DFT results

PBEsol predicts that randomly placed Mo atoms on Si sites in MoSi2 [I4/mmm] (3.2 per 100 lattice sites, or 5% of the Si sites) has a shortest distance from Mo to the nearest Mo of 2.28 Å, a shortest distance from Mo to the nearest Si of 2.41 Å and a shortest distance from Si to the nearest Si of 2.50 Å.
PBEsol predicts that randomly distributed Al vacancies in Al8Mo3 [#12] (6.1 per 100 lattice sites, or 8% of the Al sites) has a shortest distance from Mo to the nearest Mo of 2.46 Å, a shortest distance from Mo to the nearest Al of 2.50 Å and a shortest distance from Al to the nearest Al of 2.55 Å.